{"formula": "SiCl₃N(C(CH₃)(NCH₃))(CH₃)* → SiCl₂N(C(CH₃)(NCH₃))(CH₃)* + Cl* on Si-terminated RhSi(011) (MnP-type, b < a < c)", "xc": "harmonic transition-state theory on rev-vdW-DF2", "remark": "this method missed its lab check on barriers; the saddle is mainly another motion than the bond's breaking", "log₁₀(k_−1/s⁻¹), reverse step, per site with θ = 1 for each reacting adsorbate, T = 300 °C": -6.9, "log10 γ at 300 °C, γ = reaction probability per gas-surface collision": -0.4}